{"formula": "Ag3InCl8", "sg": "C2/m", "xc": "r²SCAN+rVV10", "ρλ product along the least favorable axis [×10⁻¹⁶ Ω m²]": 575, "spin polarization of the current [%]": -26}
{"formula": "La2CuSi3", "sg": "Imm2, orthorhombic", "xc": "DFT-r2SCAN", "ρλ product along the least favorable axis [×10⁻¹⁶ Ω m²]": 31.6, "spin polarization of the current [%]": -1}
{"formula": "Ca4RhPt", "sg": "C2/c, monoclinic", "xc": "DFT-r2SCAN", "ρλ product along the least favorable axis [×10⁻¹⁶ Ω m²]": 38.2}
{"formula": "Ca2MgPtO6", "sg": "P21/c", "xc": "DFT-r2SCAN", "ρλ product along the least favorable axis [×10⁻¹⁶ Ω m²]": 42.2, "spin polarization of the current [%]": -99}
{"formula": "Sc3IrGa5", "sg": "P-62m, hexagonal", "xc": "DFT-r2SCAN", "ρλ product along the least favorable axis [×10⁻¹⁶ Ω m²]": 24.1}
{"formula": "La3Rh2Cu2Ge2Si2", "sg": "Immm", "xc": "DFT-r2SCAN", "ρλ product along the least favorable axis [×10⁻¹⁶ Ω m²]": 22.9}
{"formula": "Sc8MgAg2", "sg": "C2/m", "xc": "DFT-r2SCAN", "ρλ product along the least favorable axis [×10⁻¹⁶ Ω m²]": 32.3, "spin polarization of the current [%]": -8}
{"formula": "Zr5Au3", "sg": "P63/mcm", "xc": "DFT-r2SCAN", "ρλ product along the least favorable axis [×10⁻¹⁶ Ω m²]": 43.7, "spin polarization of the current [%]": 2}